First-principles data

HISS predicts that a pair made of the hydrogen interstitial and a carbon substitutional on oxygen in ordered Hf0.5Zr0.5O2 in Pc (on the O sublattice with 2 Hf and 2 Zr neighbours, average bond length 2.19 Å, total magnetization 1 μB for q = -2 and 0 μB for q = -3, in a metastable structure at q = -2) (remark: one charge is never the lowest (negative U); this method missed its lab check) has a transition level above valence band (-2/-3) of 3.65 eV and a transition level below conduction band (-2/-3) of 2.84 eV.
HSE predicts that Si on Sb's site in Al2SbAs in P-4m2 (an ordered alloy) (remark: spin-orbit coupling matters here, and is left out; may be too deep; not checked against measurements) has a transition level above valence band (0/-1) of 0.23 eV and a transition level below conduction band (0/-1) of 1.11 eV.
r²SCAN predicts that Mg on Ga's site next to a vacancy of Ga in wurtzite GaN in P63mc (net spin 2 μB at charge 0 and 3 μB at charge -1, in a metastable form at charge 0) (remark: may be a broken-symmetry spin state; the spin is unsure; this method missed its lab check) has a transition level above valence band (0/-1) of 0.42 eV and a transition level below conduction band (0/-1) of 1.94 eV.
HSE gives a niobium substitutional on germanium in hexagonal GeO2 (remark: less sure for a partly filled d or f shell; the host's gap may be too narrow; this method missed its lab check) a transition level above valence band (+1/-1) of 5.05 eV and a transition level below conduction band (+1/-1) of 0.53 eV.
r²SCAN predicts that a pair made of the hydrogen interstitial and a germanium substitutional on silicon in beta-Si3N4 (μ_tot(q = +1) = 0 μB, μ_tot(q = 0) = 1 μB) (remark: it has rearranged away from the named sites; one charge is never the lowest (negative U); this method missed its lab check) has a transition level above valence band (+1/0) of 2.90 eV and a transition level below conduction band (+1/0) of 2.09 eV.
DD-r2SCAN predicts that the silver interstitial in α-Al2O3 in R-3c (μ_tot(q = 0) = 1 μB, μ_tot(q = -1) = 0 μB, q = 0 in a metastable atomic configuration) (remark: one charge is never the lowest (negative U)) has a transition level above valence band (0/-1) of 7.43 eV and a transition level below conduction band (0/-1) of 2.72 eV.
DD-r2SCAN predicts that a pair made of the copper interstitial and a lanthanum substitutional on hafnium in m-HfO2 (μ_tot(q = +1) = 1 μB, μ_tot(q = 0) = 0 μB) has a transition level above valence band (+1/0) of 3.25 eV and a transition level below conduction band (+1/0) of 3.33 eV.
r2SCAN+rVV10 with HSE06 band edges + a hydrogenic model with r2SCAN's band mass predicts that interstitial Li in rhombohedral Bi2Te3 in R-3m (remark: a lower state may be missing; spin-orbit coupling matters here, and is left out; this method missed its lab check) has a transition level above valence band (+1/0) of 0.84 eV and a transition level below conduction band (+1/0) of 0.00 eV.
In the lab, Si (Fd-3m) shows a defect level below the conduction band of 0.07 eV (single crystal, for O, oxygen donor, shallower level, DLTS) and a defect level below the conduction band of 0.16 eV (for O, donor, deep level). HSE gives O on Si's site in diamond cubic Si in Fd-3m (net spin 1 μB at charge +1 and 0 μB at charge 0) (remark: it has rearranged away from the named sites) a transition level above valence band (+1/0) of 0.09 eV and a transition level below conduction band (+1/0) of 1.05 eV.
DD-r2SCAN gives a zinc substitutional on yttrium in C-type Y2O3 (at the Y site with 6 O neighbors (average distance 2.28 Å), spin moment 3 μB in the +2 charge state and 2 μB in the +1 charge state, with the +2 charge state in a metastable structure) (remark: the same atoms are lower as another defect; the host itself traps this carrier about as well) a transition level above valence band (+2/+1) of 0.72 eV and a transition level below conduction band (+2/+1) of 6.10 eV.
r²SCAN predicts that a vanadium substitutional on tin in cassiterite (SnO2) (μ_tot(q = 0) = 1 μB, μ_tot(q = -1) = 2 μB) (remark: one charge would lose its carrier to a band; this method missed its lab check) has a transition level above valence band (0/-1) of 2.31 eV and a transition level below conduction band (0/-1) of -0.53 eV.
HISS gives F on O's site next to Li on Zn's site in InGaZnO4 in P2/m (with its cations ordered, on the O site with 3 In + 1 Zn neighbours at a mean 2.12 Å, net spin 2 μB at charge +2 and 1 μB at charge +1) (remark: this method missed its lab check) a transition level above valence band (+2/+1) of 0.43 eV and a transition level below conduction band (+2/+1) of 3.61 eV.
DD-RSH-CAM gives an indium substitutional on germanium in ordered GeSe0.25S0.75 in P-1 (alloy with ordered site occupancy, 2i crystallographic site with 3 adjacent sulfur atoms, 2.44 Å away on average) (remark: a charge may not be stable; this method missed its lab check) a transition level above valence band (+1/0) of 0.50 eV, a transition level below conduction band (+1/0) of 1.07 eV, a transition level above valence band (0/-1) of 0.63 eV and a transition level below conduction band (0/-1) of 0.94 eV.
r²SCAN gives Na on C's site in C in Fd-3m (net spin 3 μB at charge 0 and 2 μB at charge -1) (remark: the spin is unsure; this method missed its lab check) a transition level above valence band (0/-1) of 2.79 eV and a transition level below conduction band (0/-1) of 1.57 eV.
DD-RSH-CAM gives the tungsten interstitial in orthorhombic Sb2Se3 (remark: a lower state may be missing; spin-orbit coupling matters here, and is left out; less sure for a partly filled d or f shell; a charge may not be stable; this method missed its lab check) a transition level above valence band (+5/+4) of 0.42 eV, a transition level below conduction band (+5/+4) of 0.95 eV, a transition level above valence band (+4/+3) of 0.45 eV, a transition level below conduction band (+4/+3) of 0.92 eV, a transition level above valence band (-1/-2) of 1.09 eV and a transition level below conduction band (-1/-2) of 0.28 eV.
DD-RSH-CAM gives Cr on Nb's site in B-Nb2O5 in C2/c (remark: less sure for a partly filled d or f shell; this method missed its lab check) a transition level above valence band (+1/0) of 1.55 eV, a transition level below conduction band (+1/0) of 3.27 eV, a transition level above valence band (0/-1) of 1.84 eV and a transition level below conduction band (0/-1) of 2.98 eV.